DFT results

Task: estimate the r²SCAN result for Co$_4$PtNi$_3$ in R3m.
Answer: density of states within about 0.2 eV of the Fermi level 0.954 states/eV per atom, spin polarisation near the Fermi level -71.03 % and largest spin moment on one atom 2.002 μB